Simulation summary

formula  space group  case  theory  remark  result
Hf2ZrTi4N7  I4mm  Cl substituting for N (site 5 of 7), 14.3% Cl  PBE  -  electronic DOS in a window of about ±0.4 eV centered on the Fermi energy 0.416 states/eV per atom
antifluorite dipotassium monoxide(110) surface  Fm3̄m, #225  11.2 Å film  PBEsol  -  CBM depth below vacuum 1.34 eV
LaTaO4  I-4m2  (100) surface, 10.0 Å film  MACE-MPA-0 (machine-learned potential)  -  surface energy per unit area 0.66 J m-2
Ti2C  I41/amd  P substituting for C, 1 in 8  PBE  doubtful: it includes the strain energy of another functional's geometry  substitution energy 0.77 eV